Calculated properties

hexagonal CuCo (P-6m2), (11-20) surface, d_slab = 4.9 Å | PBEsol | density of states within about 0.2 eV of the Fermi energy: 1.100 states/eV per atom | degree of spin polarisation around E_F: -69.96 % | largest local magnetic moment (spin contribution): 1.791 Bohr magnetons
CdO, slab model of the (001) surface, thickness ≈ 7 Å, Mn substituted for the outermost Cd | PBEsol | density of states within about 0.2 eV of the Fermi energy: 0.078 states/eV per atom | degree of spin polarisation around E_F: 95.02 % | largest local magnetic moment (spin contribution): 4.380 Bohr magnetons
Nb, (311) surface, d_slab = 4.0 Å | PW91 | density of states within about 0.2 eV of the Fermi energy: 1.312 states/eV per atom
B2 FeCo, (110) surface, d_slab = 9.9 Å | LDA | density of states within about 0.2 eV of the Fermi energy: 0.740 states/eV per atom | degree of spin polarisation around E_F: -54.86 % | largest local magnetic moment (spin contribution): 2.838 Bohr magnetons